Calculated properties

Task: estimate the r2SCAN meta-GGA result for tetragonal Fe₈B₂Sb (space group P422, no. 89).
Answer: shear modulus G 41 GPa and E 113 GPa

Q: What does r²SCAN+rVV10 give for CuGaSiTe4 (space group I-4)?
A: The shear modulus G is 26 GPa and the E is 64 GPa.

Q: What does r²SCAN+rVV10 give for CdAl2GeAs4 (space group I-42m)?
A: The shear modulus G is 38 GPa and the E is 96 GPa.

Q: What does r2SCAN meta-GGA give for cubic Na₂Ge₂O₃ (space group I2₁3, no. 199)?
A: The shear modulus G is 28 GPa and the E is 68 GPa.

Task: estimate the DFT (PBEsol) result for hexagonal Au₅Ag₃Pt₄ (space group P6̄2m, no. 189).
Answer: shear modulus G 48 GPa and E 133 GPa

Task: estimate the r2SCAN meta-GGA result for Ag2CdSiS4 (space group P21).
Answer: shear modulus G 14 GPa and E 39 GPa

Q: What does r2SCAN meta-GGA give for rhombohedral Co₁₃Mn₆ (space group R3̄, no. 148)?
A: The shear modulus G is 113 GPa and the E is 280 GPa.

Q: What does r²SCAN+rVV10 give for Ca3GeSe2S2 (space group Pmn21)?
A: The shear modulus G is 37 GPa and the E is 92 GPa.